DFT results

When the band of the bend of OH bonded to Hf and Si (one mode per cell) at the reacting site before the step O-HfCl2(OH)* + H2O → O-HfCl(OH)2* + HCl (earlier: HfCl4 binds at O-H and loses Cl as HCl, then H2O replaces the grafted group's Cl with OH, releasing HCl) on α-cristobalite SiO2(101) with a single-silanol density of 4.9 nm⁻² (1.6 nm² cell) is calculated with r2SCAN+rVV10 (remark: such values missed their lab check in r2SCAN+rVV10), the harmonic wavenumber is 1048 cm-1.
We ran r2SCAN+rVV10 on the band of the rock of CH3 bonded to N (mixed with the rock of CH3 bonded to C; the lower in wavenumber of 2 such; 2 modes per cell) at the reacting site after the step Ge-H* + Hf(NEtMe)4 → Ge-NEtMe* + HfH(NEtMe)3 on Ge(100)-(2×1) with the dangling bond of each dimer atom saturated by H (1.3 nm² cell) (remark: the product may have lower forms) and found that its harmonic wavenumber (intensity-weighted mean) is 1126 cm-1 and its harmonic wavenumber with D in place of H is 907 cm-1.
When the band of the scissor of NH2 bonded to Hf and Si (mixed with the scissor of NH2 bonded to Hf; 3 modes per cell) at the reacting site after the step N-HfCl2(NH2)* + NH3 → N-HfCl(NH2)2* + HCl (earlier: HfCl4 binds at N-H and loses Cl as HCl, then NH3 replaces the grafted group's Cl with NH2, releasing HCl) on (0001) face of beta-Si3N4 carrying 6.0 NH2 sites and 6.0 NH sites per nm² (1.5 nm² cell) is calculated with rev-vdW-DF2 (remark: such values missed their lab check in r2SCAN+rVV10; the product may have lower forms), the harmonic wavenumber (intensity-weighted mean) is 1526 cm-1.
We ran rev-vdW-DF2 on the band of the rock of CH3 bonded to N (mixed with the antisymmetric N-C stretch of CH3 bonded to N; the 3rd highest in wavenumber of 3 such; 6 modes per cell) at the reacting site after the step O-H* + Hf(NMe2)4 → O-Hf(NMe2)3* + HNMe2 on OH/H-terminated AlN(10-10) (one OH on each surface Al, one H on each surface N) (0.9 nm² cell) (remark: the product may have lower forms) and found that its harmonic wavenumber (intensity-weighted mean) is 1051 cm-1.
When a loss peak (mostly the wag of CH2 bonded to C and three Ru) in the infrared difference spectrum (after less before, reacting groups only, field normal to the surface, 20 cm-1 line width) of the step Et* + H* → C2H6 (earlier: C2H6 dissociates at a bond to H) on adsorbate-free Ru(0001) (1.0 nm² cell) is calculated with r2SCAN+rVV10 (remark: such values missed their lab check in r2SCAN+rVV10; the product may have lower forms), the harmonic wavenumber is 1427 cm-1.
We ran PBEsol on the band of the antisymmetric C-H stretch of CH3 bonded to Zn (2 modes per cell) at the reacting site after the step Zn(CH3)2(g) + H* → ZnCH3* + CH4(g) (at a surface P atom; with one H on each dimer) on H-covered In0.5Ga0.5P(001) (2×2) (1.3 nm² cell) (remark: the product may have lower forms) and found that its harmonic wavenumber (intensity-weighted mean) is 3056 cm-1.
When the (Si_C + Si_C) complex in 4H-SiC (4H polytype, charge +2, Cs symmetry, local vibrational mode: the 2nd highest of 3, mostly of atoms other than the defect's Si, in a phonon gap) is calculated with RPBE at r2SCAN's lattice (remark: its lab check passed, but had no case like this), the harmonic wavenumber is 649 cm-1.
When the band of the symmetric Ga-C stretch of CH3 bonded to Ga (one mode per cell) at the reacting site after the step Ga(CH3)3(g) → Ga(CH3)2* + CH3* (at two bonded surface atoms (bare Si and bare Si)) on Si(110) surface with all other sites capped by H (1.3 nm² cell) is calculated with rev-vdW-DF2 (remark: the product may have lower forms), the harmonic wavenumber is 513 cm-1.
When the (Be_In + S_P) complex in zincblende InP (space group #216) (charge 0, C3v symmetry, local vibrational mode: the highest of 6, 2-fold degenerate) is calculated with RPBE at r2SCAN's lattice, the harmonic wavenumber (64-site cell, one k-point) is 483 cm-1.
We ran HSE06 at r2SCAN's lattice on the (B_Ga + F_i) complex in wurtzite GaN (space group #186) (charge 0, C1 but nearly Cs symmetry, local vibrational mode: the 2nd highest of 7) and found that its harmonic wavenumber is 823 cm-1.
We ran PBEsol on the band of the rock of SiH3 bonded to O (mixed with the skeletal bend at SiH3 bonded to O; 2 modes per cell) at the reacting site before the step O-SiH3* + H2O → O-SiH2(OH)* + H2 (earlier: SiH3(NiPr2) binds at O-H and loses NiPr2 as HNiPr2) on a-InGaZnO4 surface at a coverage of 6.9 OH/nm² (1.2 nm² cell) (remark: such values missed their lab check in r2SCAN+rVV10; one small patch, and a learned potential made the glass) and found that its harmonic wavenumber (intensity-weighted mean) is 693 cm-1.
We ran HSE06 on the point defect P_Se in 2H-WSe2 (space group #194) (2H polytype, at the measured lattice, charge -1, C3v symmetry, local vibrational mode: the highest of 2) and found that its harmonic wavenumber is 393 cm-1.
We ran r2SCAN on interstitial N in C (space group Fd-3m) (charge 0, C2v symmetry, local vibrational mode: the highest of 2, mainly a stretch of C-N) and found that its harmonic wavenumber is 1879 cm-1, its harmonic wavenumber (¹⁵N in place of ¹⁴N at the defect's N) is 1850 cm-1 and its harmonic wavenumber (¹³C in place of ¹²C at a C 1.27 Å from the defect's N) is 1841 cm-1.
We ran HSE06 at r2SCAN's lattice on Hf on Ge's site next to interstitial H in α-quartz GeO2 (space group P3121) (charge +1, C1 symmetry, local vibrational mode: the highest of 3, mainly a stretch of O-H) (remark: rough, as the stretch pulls hard on its neighbours) and found that its harmonic wavenumber is 2970 cm-1.
When the band of the umbrella of CH3 bonded to Si (3 modes per cell) at the reacting site after the step N-H* + SiMe3(NMe2) → N-SiMe3* + HNMe2 on aminated monoclinic-phase HfO2(001) surface with 3.8 nm⁻² bridging NH2 plus 3.8 nm⁻² bridging OH (1.1 nm² cell) is calculated with r2SCAN+rVV10 (remark: such values missed their lab check in r2SCAN+rVV10; the product may have lower forms), the harmonic wavenumber (intensity-weighted mean) is 1260 cm-1 and the harmonic wavenumber with D in place of H is 994 cm-1.
When the band of the C-H stretch of CH bonded to two C and Pt (3 modes per cell) at the reacting site after the step Pt(MeCp)Me3 → C9H15Pt* + H* (Pt(MeCp)Me3 dissociates at a C-H bond of the ring's methyl) on Ir(111), with a quarter layer of O in fcc hollows (2×2) (1.0 nm² cell) is calculated with r2SCAN+rVV10 (remark: such values missed their lab check in r2SCAN+rVV10; the product may have lower forms), the harmonic wavenumber (intensity-weighted mean) is 3222 cm-1, the anharmonic wavenumber (Morse estimate) is 3097 cm-1 and the harmonic wavenumber with D in place of H is 2390 cm-1.
When the band of the symmetric N-C stretch of CH3 bonded to N (one mode per cell) at the reacting site after the step SiMe3(NMe2) → SiMe3* + NMe2* on adsorbate-free Ag(111) (1.2 nm² cell) is calculated with rev-vdW-DF2 (remark: such values missed their lab check in r2SCAN+rVV10; the product may have lower forms), the harmonic wavenumber is 898 cm-1.
When the (Ga_Al + N_O) complex in alpha-Al2O3 (charge -1, C1 symmetry, local vibrational mode: the only one) is calculated with HSE06 at r2SCAN's lattice (remark: its lab check passed, but had no case like this), the harmonic wavenumber is 946 cm-1.
When B on N's site next to interstitial H in h-BN (space group P63/mmc) (at the measured lattice, charge 0, Cs symmetry, local vibrational mode: the only one, mainly a stretch of B-H) is calculated with r2SCAN, the harmonic wavenumber is 2355 cm-1, the harmonic wavenumber (D in place of the defect's H) is 1744 cm-1 and the harmonic wavenumber (¹⁰B in place of ¹¹B at the defect's B) is 2364 cm-1.
We ran PBEsol on the band of the symmetric Mo-O stretch of O bonded to C and two Mo (mixed with the symmetric Mo-C stretch of C bonded to three Mo, O and W; one mode per cell) at the reacting site after the step W(CO)6 → W(CO)5* + CO* on adsorbate-free Mo(110) (1.1 nm² cell) (remark: such values missed their lab check in r2SCAN+rVV10; the product may have lower forms) and found that its harmonic wavenumber is 412 cm-1.
We ran r2SCAN+rVV10 on the band of the La-O stretch of O bonded to Hf and three La (mixed with the La-O stretch of OH bonded to three La; the lower in wavenumber of 2 such; one mode per cell) at the reacting site after the step O-H* + O-HfCl3* → (O)2HfCl2* + HCl (earlier: HfCl4 binds at O-H and loses Cl as HCl) on hydroxylated hexagonal La2O3(0001) at a coverage of 10.0 OH per nm² (1.2 nm² cell) (remark: such values missed their lab check in r2SCAN+rVV10; one of several forms of this termination; the product may have lower forms; less sure, as it couples to atoms that were held) and found that its harmonic wavenumber is 300 cm-1 and its harmonic wavenumber with D in place of H is 293 cm-1.
When the (N_O + V_O) complex in cubic Cu2O (space group #224) (charge -1, Cs but nearly C3v symmetry, local vibrational mode: the highest of 3) is calculated with HSE06 at r2SCAN's lattice (remark: its lab check passed, but had no case like this; the structure may be metastable in r2SCAN), the harmonic wavenumber is 710 cm-1.
We ran PBEsol on the band of the O-H stretch of OH bonded to three Zn (3 modes per cell) at the reacting site before the step O-H* + HfCl4 → O-HfCl3* + HCl on (0001) facet of hexagonal wurtzite ZnO hydroxylated to 5.6 bridging OH sites per nm² (1.1 nm² cell) (remark: such values missed their lab check in r2SCAN+rVV10; the slab has an unscreened polarization field) and found that its harmonic wavenumber (intensity-weighted mean) is 3704 cm-1.